DFT results

gaseous SBr, name: sulfur monobromide by ωB97M-V without VV10//ωB97X-D3(BJ) => molecular dipole moment 0.36 D
amorphous In-Ga-Zn-O (In:Ga:Zn = 2:3:1), In atom (neighbours O at 2.11, 2.12, 2.14, 2.21, 2.31 and 2.40 Å; nearest metal Ga at 2.94 Å; 2.97 Å from the defect) at interstitial H (charge 0; as H on metal; nearest metals Zn at 1.9 Å, Zn at 1.9 Å, In at 2.8 Å, In at 3.0 Å and Ga at 3.2 Å) by DFT-r2SCAN (remark: a learned potential made the glass; this method's Ga and In couplings were 30 to 70% too small in two measured radicals; the isotropic part lacks core polarization; this form is never the stable one in HSE06) => isotropic hyperfine constant A_iso of ¹¹⁵In -33.7 MHz, ¹¹⁵In HFCC (smallest-magnitude principal component) -32.9 MHz, principal value of A(¹¹⁵In) with the second-largest magnitude -34.0 MHz, principal ¹¹⁵In hyperfine coupling constant of greatest magnitude -34.3 MHz
otherwise H-covered Ge(001)-2×1, reaction Si2H6(g) → Si2H5* + H* (dissociative adsorption; Si2H5 goes to the Ge atom and H to the Sn atom) at the two atoms of one dimer (bare Ge and bare Sn), 2.56 nm² cell by transition-state theory on RPBE//r2SCAN+rVV10 (remark: r2SCAN+rVV10 missed its lab check on barriers; a lower path may exist) => base-10 logarithm of the per-site rate (s⁻¹, per free site) of barrier crossing from the gas at 1 Torr and 300 °C -8.5, base-10 logarithm of the per-site rate (s⁻¹, per free site) of barrier crossing from the gas at 1 Torr and 400 °C -6.9, base-10 logarithm of the per-site rate (s⁻¹, per free site) of barrier crossing from the gas at 1 Torr and 500 °C -5.7
amorphous Ga-Zn mixed oxide with a molar Ga-to-Zn ratio of 1:1, Zn atom (bonded to 4 O; 3.50 Å from the defect) at an O vacancy holding one H (charge +1; as H on metal; the missing O was bonded to 1 Ga and 3 Zn; nearest metals Zn at 1.7 Å, Zn at 1.8 Å, Zn at 2.6 Å, Ga at 3.2 Å and Ga at 3.2 Å) by DFT-r2SCAN (remark: such values missed their lab check; a learned potential made the glass; includes a lasting rearrangement of the glass) => C_Q(⁶⁷Zn) 20.3 MHz, EFG asymmetry parameter η 0.43